LDA gives Nb4AuC3 (P63/mmc) a volume of 12.6 Å³/atom.

r2SCAN gives Ag₁₁V₁₂O₃₆ (Cm) a volume of 12.6 Å³/atom.

r²SCAN+rVV10 gives AgRhS₂ (R3̄m) a volume of 19.1 Å³/atom.

r²SCAN+rVV10 predicts that LiCd₂Al₅Te₁₀ (C2) has a volume of 31.5 Å³/atom.

r2SCAN gives Ti₂AgC (Pmmn) a volume of 14.0 Å³/atom.

r2SCAN gives Ta₄FeSi₃ (I4/mcm) a volume of 15.0 Å³/atom.

r²SCAN+U gives Ni7Al2O10 (Pmma) a volume of 9.2 Å³/atom.

r2SCAN predicts that Ca₂Pd₇ZnP₃ (I4̄m2) has a volume of 16.7 Å³/atom.

r²SCAN+rVV10 gives GeTe2 (P21/c) a volume of 33.9 Å³/atom.

LDA predicts that Rh5Cd2SiB2 (P4/mbm) has a volume of 12.4 Å³/atom.

r²SCAN+rVV10 predicts that MoTeSe (P6̄m2) has a volume of 23.0 Å³/atom.

r²SCAN+rVV10 predicts that Sr6P3N (R-3) has a volume of 31.2 Å³/atom.

r²SCAN+rVV10 gives Sr2La2O5 (R-3m) a volume of 16.8 Å³/atom.

r2SCAN predicts that Cd₇Te₆S (R3m) has a volume of 33.8 Å³/atom.

r2SCAN predicts that Sr4Al2Sb2Se3 (R-3m) has a volume of 30.5 Å³/atom.

r2SCAN gives Nb₇SeS₂ (C2/m) a volume of 18.3 Å³/atom.